| crystal | system | theory | remark | shortest bond from adsorbate N to surface In [Å] |
|---|---|---|---|---|
| pyridine adsorbed on fluorinated bixbyite In2O3(111), with 10.1 F per nm² | non-dissociative adsorption, θ = 0.56 nm⁻² | r²SCAN+rVV10 | one of several forms of this termination | 2.27 |